{"formula": "amorphous InGaZnO₄ quenched at 3 K/ps", "case": "Ga atom (bonded to 4 O; 3.57 Å from the defect) at an O vacancy with one H 3.6 Å away (charge -1; as H on metal; the missing O was bonded to 2 In and 1 Zn; the metals nearest to the vacant site are Zn at 1.4 Å, Ga at 1.5 Å, In at 2.4 Å, Zn at 2.9 Å and Zn at 3.5 Å)", "xc": "LAK on r²SCAN geometries", "remark": "such values missed their lab check; a learned potential made the glass; metals trap two of the electrons, and in HSE06 such forms are almost never as stable as charge +1", "quadrupole interaction constant C_Q of the ⁷¹Ga nucleus [MHz]": -28.6}
{"formula": "(CH₃)₂NNH₂(a) → N(CH₃)₂(a) + NH₂(a) on chlorine-precovered iridium (111) at 7.8 Cl nm⁻²", "case": "slab cell with a surface area of 1.03 nm²", "xc": "harmonic transition-state theory on rev-vdW-DF2", "remark": "this method missed its lab check on clean surfaces' barriers; the barrier may be too high, as the path starts above the reactants' lowest state; the saddle has no imaginary mode on a rigid slab; the layer rearranges into a higher form than its reference, and a lower one may exist; the search may have missed a lower arrangement of the layer; any barrier to entering the layer is left out; may be too fast, as any rise to the separated fragments isn't counted", "log10 of the probability of reaction per impinging gas molecule at 300 °C, provided the layer does not block it": -7.6}
{"formula": "CH₃/Si(111) at 1 ML coverage (one CH₃ on every topmost Si)", "case": "etch step (*Si)3Si(CH3) + HBr(g) → (*Si)2SiBr(CH3) + *SiH (HBr breaking the Si-Si back bond), A_cell = 1.15 nm²", "xc": "HSE06-D3(BJ)//r²SCAN+rVV10", "remark": "not checked against measurements", "E_ads of the reactant (negative if bound) [eV]": -0.17, "energy of the product state with respect to the non-interacting reactants [eV]": 1.08}
{"formula": "indium gallium oxide (amorphous, 1 In per 1 Ga)", "case": "O atom (bonded to 2 In and 1 Ga at 1.80 to 2.21 Å), pristine structure from quench run 8", "xc": "HSE06 on r²SCAN geometries", "remark": "such values missed their lab check; a learned potential made the glass; the sign means little, as η is near 1", "¹⁷O quadrupole coupling C_Q (eQV_zz/h) [MHz]": 4.71}
{"formula": "reaction Ru(C6H6)(chd)* → Ru(chd)* + C6H6* on Ru(10-15) precovered with 5.9 CO per nm²", "case": "1.69 nm² cell, chd: 1,3-cyclohexadiene", "xc": "harmonic transition-state theory on RPBE//rev-vdW-DF2", "remark": "an adsorbate's ring lies on the surface, and has nearly left its metal; the barrier may be too high, as the path starts above the reactants' lowest state; may be too fast, as any rise to the separated fragments isn't counted", "log10(kf/s⁻¹) at 200 °C": 7.3, "log10(kf/s⁻¹) at 300 °C": 8.3, "log10(kf/s⁻¹) at 400 °C": 9.0}
{"formula": "C at the Σ13 (431)[-111] symmetric tilt grain boundary in bcc W", "case": "interstitial, 0.98 solute atoms per nm²", "xc": "r2SCAN meta-GGA", "minimum C–W separation [Å]": 2.15, "Bader charge qB of the C impurity [e]": -1.55, "grain boundary expansion relative to the clean boundary, measured along the boundary normal [Å]": 0.02}
{"formula": "(10-10) surface of β-Si₃N₄ with NH₂ and NH coverages of 4.5 and 4.5 nm⁻²", "case": "surface N atom (bonded to 3 H and Si; donating an H bond to F, donating an H bond to N; level with the adsorbate-free surface's top heavy atom) beside intact adsorbed WF6, adsorption density 0.76 nm⁻²", "xc": "PBEsol ΔSCF on r²SCAN+rVV10 geometries", "remark": "its lab check passed, but had no case like this; a bond of the surface opens", "BE(N 1s) relative to E_vac of the surface prior to adsorption (single-line experimental calibration) [eV]": 404.53, "N 1s binding energy shift relative to the substrate peak [eV]": 3.06}
{"formula": "bare Ag(111) surface", "case": "ordered monolayer of the thiol C12H23F3S (R-SH → RS* + ½ H2, R = 12,12,12-trifluorododecyl), areal density 4.63 nm⁻², 1-molecule supercell", "xc": "r²SCAN+rVV10 on rev-vdW-DF2 geometries", "remark": "this kind of calculation missed its lab check; without the metal adatoms that real thiolates bind; such changes were mostly too negative", "work function shift ΔΦ on coating [eV]": 0.70}
{"formula": "cubic Y₂O₃", "sg": "Ia-3", "case": "Fe_Y defect, charge -2, spin 3/2, on the Y site with 6 O at a mean 2.28 Å, about C1 symmetry, nucleus: O with 1 Fe at 2.14 Å and 3 Y at 2.22 to 2.28 Å, 2.14 Å from the atom with the most spin", "xc": "DD-PBE0 on HSE06 geometries", "¹⁷O isotropic hyperfine coupling constant [MHz]": -3.46, "¹⁷O anisotropic hfi parameter (A∥ − a)/2 [MHz]": 1.04, "¹⁷O quadrupolar coupling constant CQ [MHz]": -1.64, "net unpaired spin inside the atomic Voronoi polyhedron [electrons]": 0.012}
{"formula": "Zn-doped rock-salt MgO (8 Zn replacing Mg in 16 formula units)", "case": "single SQS, zero stress, space group P1, pseudocubic axes with a ≤ b ≤ c", "xc": "DFT (PBEsol)", "remark": "the same calculation in r2SCAN+rVV10 missed its lab check", "frequency of the a-polarised soft phonon [cm-1]": 358, "b-axis soft-mode frequency [cm-1]": 341, "soft phonon frequency for polarization along c [cm-1]": 325, "Δε_soft/ε_ion along a": 0.16, "Δε_soft/ε_ion along b": 0.10, "relative contribution of the soft mode to the lattice dielectric constant along c": 0.12}
{"formula": "one Si atom on free-standing monolayer 1H-WS2 with one S vacancy in the upper face", "case": "where it lands from above", "xc": "HSE06-D3(BJ) on r²SCAN+rVV10 geometries", "total spin moment Ms [Bohr magnetons]": 2, "theoretical E_LUMO − E_HOMO at Γ (80 sheet atoms per periodic cell) [eV]": 0.67}
{"formula": "gas-phase protolysis Pt(CH3)3Cp + PH3 → Pt(CH3)2(PH2)Cp + CH4", "xc": "ωB97X-D3(BJ)", "entropy change from separated reactants to the transition state on the singlet potential energy surface at 298 K and 1 bar [J/(mol K)]": -159.0, "ZPE correction to the singlet barrier height measured from the isolated reactants [kJ/mol]": 0.0}
{"formula": "Si₄₂C₁₀O₆₄ model of amorphous silicon oxycarbide containing 9 at.% carbon and no hydrogen", "case": "reaction Si-C + H2S → Si-SH + H-C of one molecule with one Si-C bond, r(Si–C) = 2.05 Å, one bond selected for low ETS, attacked Si CN = 2 (O) + 2 (C), leaving C CN = 4 (Si), θ(Si–C–Si) = 100°/101°/113° to this bond", "xc": "rev-vdW-DF2 on r²SCAN+rVV10 geometries", "remark": "not checked against measurements; the glass is a bond-switching model", "insertion energy of the intact molecule from the gas phase to a site beside the bond in the empty glass [eV]": -0.45}
{"formula": "Zr substituting for one Ti atom at a depth of 5.1 Å in Si/Ti-terminated TiSi(210)", "case": "in the b < c < a setting", "xc": "r²SCAN+rVV10 on rescaled rev-vdW-DF2 geometries", "remark": "the same calculation in rev-vdW-DF2 missed its lab check on pure metals", "Zr-for-Ti substitution energy vs. solid zirconium and titanium [eV]": -0.04}
{"formula": "reaction Ni(dmap)2(g) + 2 Al(CH3)3(g) + H2(g) → Ni(s) + 2 Al(dmap)(CH3)2(g) + 2 CH4(g)", "case": "dmap: 1-dimethylamino-2-propoxide", "xc": "rev-vdW-DF2", "remark": "this method missed its lab check, putting depositions too far uphill", "electronic energy change of the reaction, ΔE [eV]": -5.41, "reaction free energy at 200 °C with each gas at 1 bar [eV]": -4.93, "reaction free energy at 300 °C with each gas at 1 bar [eV]": -4.87, "reaction free energy at 400 °C with each gas at 1 bar [eV]": -4.81}
{"formula": "aqueous-phase oxidative attack of H₂O₂ on the Ge–Ge bond of a Ge(OH)₂F-GeH₃ cluster representing germanium", "case": "+3 explicit H₂O, c(etchant) = 1 mol/L, stepwise oxidation, alternative to the most favorable path found", "xc": "LC-ωPBE-D3(BJ)/SMD//B3LYP-D4", "remark": "this method missed its lab check; ωB97M-V's barriers for Ge and SiGe are far above those from measured etch rates", "activation free energy at 25 °C (largest rise from the reactants or any earlier minimum) [kJ/mol]": 141.1}
{"formula": "amorphous In-Ga oxide (In:Ga = 2:1)", "case": "O atom (bonded to 2 In and 1 Ga; 3.81 Å from the defect) at interstitial H (charge -1; as H on metal; nearest metals Ga at 1.6 Å, In at 2.1 Å, Ga at 3.0 Å, Ga at 3.1 Å and Ga at 3.4 Å)", "xc": "r2SCAN meta-GGA", "remark": "not checked against measurements; a learned potential made the glass; usually not the lowest form at this charge; without the cell's charged background, about 0.2 eV higher per unit of positive charge; with the core hole its sign may differ", "initial-state O 1s core-level shift (CLS) from the mean O binding energy in the defect-free film [eV]": -0.14, "initial-state contribution to the O 1s binding energy shift, referenced to the same atom with no defect present [eV]": 0.01}
{"formula": "wurtzite-type AlN with magnesium substituted on 8.33% and hafnium on 8.33% of the cation sites", "case": "(0001) layer under equibiaxial strain of -2%, one Al₄₀Mg₄Hf₄N₄₈ special quasi-random cell, domain-wall-free polarity inversion through the h-BN-like layered structure", "xc": "r²SCAN+rVV10", "remark": "this method missed its lab check; real films switch at far lower fields", "intrinsic coercive field from the maximum slope of the switching path, forward [MV/cm]": 38.7, "intrinsic coercive field from the maximum slope of the switching path, backward [MV/cm]": 37.9}
{"formula": "substitutional Si on the C site near the SiO₂/4H-SiC(11-20) interface", "case": "in 4H-SiC, d = 2.0 Å from interface 1, site CN = 4 (Si)", "xc": "HSE06 hybrid DFT", "remark": "one site in one model; includes a wider rearrangement of the stack; this method missed its lab check; includes rebonding", "Franck–Condon level for +1 → 0 above the valence band top of 4H-SiC [eV]": 1.92, "E_relax after vertical transition (+1 → 0) [eV]": 1.19, "Franck–Condon level for 0 → +1 above the valence band top of 4H-SiC [eV]": -0.07, "E_relax after vertical transition (0 → +1) [eV]": 0.80, "offset ΔQ of the potential energy minima in the configuration coordinate diagram, +1/0 [amu^½ Å]": 9.8}
{"formula": "h-BN", "case": "Hᵢ defect, net spin moment: 0 μB for charge +1, 1 μB for charge 0", "xc": "HSE06 hybrid DFT", "remark": "one charge is never the lowest (negative U); the carrier changes its orbital on the way; such barriers missed their lab check, and real ones can be far lower", "classical barrier to hole trapping by the defect in charge state 0, from configuration-coordinate curves [eV]": 0.16}
{"formula": "SiClF₃(ads) → SiClF₂(ads) + F(ads) on clean Si-terminated ZrSi₂(021), axes c < a < b", "xc": "rev-vdW-DF2", "remark": "not checked against measurements", "energy of reaction with all species adsorbed separately [eV]": -0.89}
{"formula": "gaseous SO2Cl", "case": "name: chlorodioxosulfur", "xc": "binary-encounter-Bethe (BEB) theory on G0W0 levels//ωB97X-D3(BJ)", "remark": "not checked against measurements", "Maxwell-averaged electron ionisation rate coefficient ⟨σv⟩ at Te = 2 eV [m³/s]": 8e-17, "Maxwell-averaged electron ionisation rate coefficient ⟨σv⟩ at Te = 3 eV [m³/s]": 9.3e-16, "Maxwell-averaged electron ionisation rate coefficient ⟨σv⟩ at Te = 5 eV [m³/s]": 7.8e-15, "Maxwell-averaged electron ionisation rate coefficient ⟨σv⟩ at Te = 10 eV [m³/s]": 4.9e-14}
{"formula": "gaseous SnMe2(vinyl)", "case": "name: dimethyl(vinyl)tin", "xc": "binary-encounter-Bethe (BEB) theory on G0W0 levels//ωB97X-D3(BJ)", "remark": "this method missed its lab check", "σ_max (total electron-impact ionization) [Å²]": 16.6}
{"formula": "Ti₂CN", "sg": "I4₁/amd", "case": "migration of the iron interstitial, alloy with an ordered atomic arrangement", "xc": "RPBE on r²SCAN geometries", "magnetic moment of the iron atom in the minimum-energy configuration [Bohr magnetons]": 0.66}